First-principles data

Ta on W's site beside O on Se's site in free-standing monolayer 2H-WSe2 by dielectric-dependent range-separated hybrid r2SCAN -> stable charge state at midgap Fermi level -1 e, highest thermodynamically stable charge state 0.00 e, minimum stable defect charge q_min -1 e